Computed values

At the RPBE on rescaled r2SCAN geometries level, an interstitial F atom (Fᵢ) in hexagonal TaB₂ (P6/mmm, No. 191) (under 1 bar of F2, if no compound forms) (remark: not checked against measurements; the real crystal is probably full of vacancies, unlike this ideal one) shows a base-10 logarithm of the solid solubility of fluorine at 100 °C in atoms per matrix atom of -54.9, a base-10 logarithm of the solid solubility of fluorine at 400 °C in atoms per matrix atom of -32.5 and a base-10 logarithm of the solid solubility of fluorine at 800 °C in atoms per matrix atom of -22.0.

At the RPBE on rescaled r2SCAN geometries level, the bound vacancy–fluorine pair in hexagonal Hf (P6₃/mmc, No. 194) (vacancies in equilibrium, under 1 bar each of HF and H2, if no compound forms) (remark: not checked against measurements) shows a base-10 logarithm of the solid solubility of fluorine at 100 °C in atoms per matrix atom of -17.4, a base-10 logarithm of the solid solubility of fluorine at 400 °C in atoms per matrix atom of -11.2 and a base-10 logarithm of the solid solubility of fluorine at 800 °C in atoms per matrix atom of -8.3.

At the RPBE on rescaled r2SCAN geometries level, interstitial F in MoSi2 (I4/mmm) (under 1 bar each of HF and H2, if no compound forms) (remark: not checked against measurements) shows a base-10 logarithm of the solid solubility of fluorine at 100 °C in atoms per matrix atom of -77.8, a base-10 logarithm of the solid solubility of fluorine at 400 °C in atoms per matrix atom of -45.1 and a base-10 logarithm of the solid solubility of fluorine at 800 °C in atoms per matrix atom of -29.8.